H at an interstitial site in amorphous In-Ga-Zn oxide (In:Ga:Zn = 10:1:1 at. ratio) (sample #4, 177 atoms) was studied in DD-PBE0 (remark: a learned potential made the glass; not checked against measurements), where its energy below the CB edge at which the formation energies of the most stable +1 site and the most stable -1 site cross (hydride only for charge -1) equals -0.85 eV and its energy separation E$_C$ − E$_T$ for the +1/-1 transition between the lowest-energy sites of the two charge states equals -0.64 eV.
interstitial O in amorphous In-Ga-Zn oxide (In:Ga:Zn = 1:2:1) (at a site where it rests at charge 0 as a peroxide ion, with O bonded to Ga at 1.91 Å, Ga at 2.11 Å, and O bonded to Ga at 1.95 Å, Zn at 2.03 Å) was studied in DD-PBE0 (remark: a learned potential made the glass; not checked against measurements, and a related check on crystals missed; a single hole may be bound too weakly; one site in one model; includes a lasting rearrangement of the glass), where its acceptor level (0/-) below E$_c$ equals 0.78 eV, its double acceptor level (-/2-) below E$_c$ equals 1.93 eV, its acceptor ionization energy (0/-) equals 2.96 eV and its double acceptor level (-/2-) above E$_v$ equals 1.82 eV.
Within DD-PBE0, the N_O defect in a-In-Zn-O (In/Zn = 2/1) (on O site, pre-defect bond distances to Zn/In/In = 1.90/2.05/2.08 Å) (remark: a learned potential made the glass; not checked against measurements, and a related check on crystals missed; a single hole may be bound too weakly; one site in one model) is found to have a donor ionization energy (+/0) of 0.51 eV and a donor level (+/0) above E$_v$ of 2.08 eV.
Within HSE06 (relaxed in HSE06), O_i in a melt-quenched a-InGaZnO$_4$ model, dT/dt = -270 K/ps during the quench (at a site where it rests at charge 0 as a peroxide ion, with O bonded to Ga at 2.05 Å, and O bonded to Zn at 1.98 Å, In at 2.28 Å, In at 2.29 Å) (remark: a learned potential made the glass; not checked against measurements, and a related check on crystals missed; one site in one model; includes a lasting rearrangement of the glass; a lower form of another sort isn't counted) is found to have an acceptor level (0/-) below E$_c$ of 0.93 eV, a double acceptor level (-/2-) below E$_c$ of 1.53 eV, an acceptor ionization energy (0/-) of 1.61 eV and a double acceptor level (-/2-) above E$_v$ of 1.01 eV.
Within hybrid DFT (HSE06), the O-site Cl dopant in amorphous InGaZnO (In/Ga/Zn = 2/3/1) (O site originally coordinated by two Ga (1.88, 2.02 Å), one Zn (2.12 Å) and one In (2.22 Å)) (remark: a learned potential made the glass; not checked against measurements; one site in one model) is found to have a transition level (+/-) below E$_c$ of -0.58 eV.
Within HISS, the N_O defect in a-In-Zn-O (In/Zn = 1/5) (on a fourfold-coordinated O site with Zn (2.00, 2.11 Å) and In (2.15, 2.21 Å) neighbors in the defect-free host) (remark: a learned potential made the glass; not checked against measurements, and a related check on crystals missed; one site in one model) is found to have a transition level (+/-) below E$_c$ of 0.76 eV and a transition level (+/-) above E$_v$ of 2.32 eV.
Within DD-PBE0, the F_O defect in a-In-Ga-O (In/Ga = 3/1) (in place of an O atom that had two Ga neighbors at 1.81 and 1.99 Å and one In neighbor at 2.10 Å) (remark: a learned potential made the glass; not checked against measurements; one site in one model; includes a lasting rearrangement of the glass) is found to have a transition level (+/-) below E$_c$ of -0.64 eV.
self-trapped holes (a peroxide at charge +2) in amorphous Ga-Zn oxide (Ga:Zn = 2:1) (on atoms within a few Å of an O site at the top of the valence band, originally bonded to Ga at 1.86 Å, Zn at 1.88 Å, Zn at 2.00 Å) was studied in DD-PBE0 (remark: a learned potential made the glass; not checked against measurements, and a related check on crystals missed; a single hole may be bound too weakly; one site in one model; includes a lasting rearrangement of the glass; a lower form of another sort isn't counted), where its double donor level (2+/+) below E$_c$ equals 2.83 eV, its donor ionization energy (+/0) equals 3.05 eV, its double donor level (2+/+) above E$_v$ equals 1.41 eV and its donor level (+/0) above E$_v$ equals 1.19 eV.
O at an interstitial site in amorphous In-Ga-Zn oxide (In:Ga:Zn = 3:2:1 at. ratio) (at a site where it rests at charge 0 as a peroxide ion, with O bonded to In at 2.14 Å, In at 2.14 Å, and O bonded to Zn at 1.96 Å, In at 2.24 Å, Zn at 2.30 Å) was studied in HSE06 (relaxed in HSE06) (remark: a learned potential made the glass; not checked against measurements, and a related check on crystals missed; one site in one model), where its acceptor level (0/-) below E$_c$ equals 1.03 eV, its double acceptor level (-/2-) below E$_c$ equals 1.17 eV, its transition level (0/2-) above E$_v$ equals 1.39 eV, its acceptor ionization energy (0/-) equals 1.46 eV and its double acceptor level (-/2-) above E$_v$ equals 1.32 eV.
the O-site N dopant in amorphous InGaZnO (In/Ga/Zn = 1/1/4) (on O site, pre-defect bond distances to Ga/Zn/Zn = 1.82/1.90/1.94 Å) was studied in HISS (remark: a learned potential made the glass; not checked against measurements, and a related check on crystals missed; a single hole may be bound too weakly; one site in one model), where its donor ionization energy (+/0) equals 1.40 eV, its acceptor level (0/-) below E$_c$ equals 0.64 eV, its donor level (+/0) above E$_v$ equals 1.88 eV and its acceptor ionization energy (0/-) equals 2.63 eV.
the F_O defect in a-In-Zn-O (In/Zn = 1/2) (on a fourfold-coordinated O site with Zn (1.96, 2.03 Å) and In (2.06, 2.46 Å) neighbors in the defect-free host) was studied in hybrid DFT (HSE06) (remark: a learned potential made the glass; not checked against measurements; one site in one model), where its transition level (+/-) below E$_c$ equals -0.75 eV.
Within HISS, oxygen vacancy in amorphous In–Ga–Zn–O (In:Ga:Zn = 3:1:2) (sample #2, 168 atoms) (remark: a learned potential made the glass; not checked against measurements) is found to have an energy separation E$_C$ − E$_T$ for the +2/0 transition between the lowest-energy sites of the two charge states of 0.01 eV.